monoclinic C8H12N2O3 in P21, No. 4 was studied in r2SCAN+rVV10 shifted to the HSE06 gap, where its principal refractive index at 589 nm (axis inclined 35° to c) equals 1.61, its refractive index along the b axis at 589 nm equals 1.67 and its refractive index at 589 nm in a direction 25° from the a axis equals 1.70. Within r2SCAN shifted to the HSE06 gap, monoclinic TiPaTlO5 in C2/c, No. 15 is found to have a refractive index at 589 nm in a direction 8° from the a axis of 2.06, a n (λ = 589 nm, E nearly ⊥ ab) of 2.09 and a refractive index along the b axis at 589 nm of 2.13. Within r2SCAN+rVV10 shifted to the HSE06 gap, Rb3La2PuTe6 in C2/m is found to have a refractive index at 589 nm normal to the ab plane of 2.31, a refractive index along the b axis at 589 nm of 2.54 and a refractive index at 589 nm for light polarized along a of 2.54. Within r2SCAN+rVV10 shifted to the HSE06 gap, C8H6Br4 in P-1 is found to have a refractive index at 589 nm in a direction 36° from the b axis of 1.91, a refractive index at 589 nm in a direction 24° from the a axis of 1.92 and a principal refractive index at 589 nm (axis inclined 48° to c) of 1.99. triclinic C22H30MnN12O8 in P-1, No. 2 was studied in r2SCAN+rVV10 shifted to the HSE06 gap, where its refractive index at 589 nm in a direction 45° from the b axis equals 1.56, its refractive index at 589 nm in a direction 33° from the a axis equals 1.75 and its principal refractive index at 589 nm (axis inclined 40° to c) equals 1.82. tetragonal InPtFeO6 in P42nm, No. 102 was studied in r2SCAN+U shifted to the HSE06 gap, where its refractive index for 589 nm light polarised normal to the c axis equals 1.99 and its real part of the refractive index for E ∥ c at 589 nm equals 2.07. Within r2SCAN shifted to the HSE06 gap, tetragonal In5CuS8 in P-42m, No. 111 is found to have a refractive index for 589 nm light polarised normal to the c axis of 2.54 and a real part of the refractive index for E ∥ c at 589 nm of 2.72. Within r2SCAN+rVV10 shifted to the HSE06 gap, monoclinic IrCdNa2Cl8 in P2/m, No. 10 is found to have a refractive index at 589 nm in a direction 4° from the a axis of 1.51, a n (λ = 589 nm, E nearly ⊥ ab) of 1.73 and a refractive index along the b axis at 589 nm of 2.07. Within r2SCAN+rVV10 shifted to the HSE06 gap, tetragonal CaFr2Br2Cl2 in I4/mmm, No. 139 is found to have a refractive index for 589 nm light polarised normal to the c axis of 1.71 and a real part of the refractive index for E ∥ c at 589 nm of 1.73. Within r2SCAN shifted to the HSE06 gap, rhombohedral Pa2AgLiS6 in R3, No. 146 is found to have a refractive index for 589 nm light polarised normal to the c axis of 3.63 and a real part of the refractive index for E ∥ c at 589 nm of 3.79. monoclinic WTl2RbF6 in C2/m, No. 12 was studied in r2SCAN+U shifted to the HSE06 gap, where its principal refractive index at 589 nm (axis inclined 20° to c) equals 1.78, its refractive index along the b axis at 589 nm equals 1.80 and its refractive index at 589 nm in a direction 11° from the a axis equals 1.82. monoclinic copper silver selenide (AgCuSe) in Cm, No. 8 was studied in r2SCAN+rVV10 shifted to the HSE06 gap, where its refractive index along the b axis at 589 nm equals 3.49, its 589 nm index of refraction with vibration direction approximately normal to (100) equals 3.82 and its principal refractive index at 589 nm (axis inclined 4° to c) equals 4.32. Within r2SCAN+rVV10 shifted to the HSE06 gap, monoclinic GeSeS in P21/c, No. 14 is found to have a refractive index at 589 nm in a direction 33° from the a axis of 2.54, a refractive index along the b axis at 589 nm of 2.67 and a principal refractive index at 589 nm (axis inclined 43° to c) of 2.67. Within r2SCAN shifted to the HSE06 gap, orthorhombic SrGdO4B in Pnma, No. 62 is found to have a refractive index at 589 nm for light polarized along a of 1.79, a refractive index along the b axis at 589 nm of 1.78 and a real part of the refractive index for E ∥ c at 589 nm of 1.80. monoclinic VTiKCl6 in C2/c, No. 15 was studied in r2SCAN+U+rVV10 shifted to the HSE06 gap, where its principal refractive index at 589 nm (axis inclined 4° to c) equals 1.77, its refractive index along the b axis at 589 nm equals 1.85 and its 589 nm index of refraction with vibration direction approximately normal to (100) equals 1.93. KSrInAs2 in C2/m was studied in r2SCAN+rVV10 shifted to the HSE06 gap, where its refractive index along the b axis at 589 nm equals 3.09, its refractive index at 589 nm in a direction 11° from the a axis equals 3.23 and its principal refractive index at 589 nm (axis inclined 18° to c) equals 3.29. orthorhombic RhLuO3 in Pnma, No. 62 was studied in r2SCAN shifted to the HSE06 gap, where its refractive index at 589 nm for light polarized along a equals 2.85, its refractive index along the b axis at 589 nm equals 2.68 and its real part of the refractive index for E ∥ c at 589 nm equals 2.77. monoclinic AuSrF6 in C2/m, No. 12 was studied in r2SCAN shifted to the HSE06 gap, where its refractive index at 589 nm in a direction 16° from the a axis equals 1.78, its refractive index along the b axis at 589 nm equals 1.94 and its principal refractive index at 589 nm (axis inclined 35° to c) equals 2.39. trigonal barium calcium niobate (Ba3CaNb2O9) in P-3m1, No. 164 was studied in r2SCAN shifted to the HSE06 gap, where its refractive index for 589 nm light polarised normal to the c axis equals 2.13 and its real part of the refractive index for E ∥ c at 589 nm equals 2.10. orthorhombic Li2OHI in Pnma, No. 62 was studied in r2SCAN shifted to the HSE06 gap with spin–orbit coupling, where its refractive index at 589 nm for light polarized along a equals 1.70, its refractive index along the b axis at 589 nm equals 1.69 and its real part of the refractive index for E ∥ c at 589 nm equals 1.74. Within r2SCAN+U+rVV10 shifted to the HSE06 gap, CoHfF6 in C2/m is found to have a refractive index along the b axis at 589 nm of 1.51, a principal refractive index at 589 nm (axis inclined 37° to c) of 1.55 and a refractive index at 589 nm in a direction 50° from the a axis of 1.58. Within r2SCAN shifted to the HSE06 gap with spin–orbit coupling, monoclinic BiYS3 in P21/m, No. 11 is found to have a principal refractive index at 589 nm (axis inclined 16° to c) of 2.92, a refractive index at 589 nm in a direction 16° from the a axis of 3.34 and a refractive index along the b axis at 589 nm of 3.49. Within r2SCAN shifted to the HSE06 gap, monoclinic bismuth scandate (BiScO3) in C2/m, No. 12 is found to have a principal refractive index at 589 nm (axis inclined 36° to c) of 2.29, a refractive index along the b axis at 589 nm of 2.31 and a refractive index at 589 nm in a direction 29° from the a axis of 2.40. Within r2SCAN+rVV10 shifted to the HSE06 gap, monoclinic GaInTe3 in P21/c, No. 14 is found to have a refractive index at 589 nm in a direction 13° from the a axis of 3.70, a refractive index along the b axis at 589 nm of 3.65 and a principal refractive index at 589 nm (axis inclined 20° to c) of 3.95. monoclinic strontium orthophosphate (Sr3(PO4)2) in P21/c, No. 14 was studied in r2SCAN shifted to the HSE06 gap, where its 589 nm index of refraction with vibration direction approximately normal to (100) equals 1.54, its principal refractive index at 589 nm (axis inclined 5° to c) equals 1.56 and its refractive index along the b axis at 589 nm equals 1.57. K3Sr2UTe6 in C2/m was studied in r2SCAN+rVV10 shifted to the HSE06 gap, where its n (λ = 589 nm, E nearly ⊥ ab) equals 2.39, its refractive index along the b axis at 589 nm equals 2.40 and its refractive index at 589 nm in a direction 7° from the a axis equals 2.67. Within r2SCAN+rVV10 shifted to the HSE06 gap, monoclinic SnGe2F6 in C2/c, No. 15 is found to have a refractive index at 589 nm in a direction 64° from the a axis of 1.80, a refractive index along the b axis at 589 nm of 1.81 and a principal refractive index at 589 nm (axis inclined 21° to c) of 1.84. Within r2SCAN+rVV10 shifted to the HSE06 gap, triclinic C9H12O4 in P1, No. 1 is found to have a refractive index at 589 nm in a direction 45° from the a axis of 1.54, a principal refractive index at 589 nm (axis inclined 37° to c) of 1.62 and a refractive index at 589 nm in a direction 3° from the b axis of 1.78. monoclinic CrLiKCl6 in C2, No. 5 was studied in r2SCAN+U+rVV10 shifted to the HSE06 gap, where its refractive index along the b axis at 589 nm equals 0.91, its refractive index at 589 nm in a direction 8° from the a axis equals 1.57 and its n (λ = 589 nm, E nearly ⊥ ab) equals 2.17. trigonal ErCaRbBr6 in P-31c, No. 163 was studied in r2SCAN+rVV10 shifted to the HSE06 gap, where its refractive index for 589 nm light polarised normal to the c axis equals 1.75 and its real part of the refractive index for E ∥ c at 589 nm equals 1.74. Within r2SCAN shifted to the HSE06 gap, hexagonal CdK6O4 in P63mc, No. 186 is found to have a refractive index for 589 nm light polarised normal to the c axis of 1.82 and a real part of the refractive index for E ∥ c at 589 nm of 1.81. Within r2SCAN shifted to the HSE06 gap, trigonal ScY3C2S2 in P3m1, No. 156 is found to have a refractive index for 589 nm light polarised normal to the c axis of 3.23 and a real part of the refractive index for E ∥ c at 589 nm of 3.58.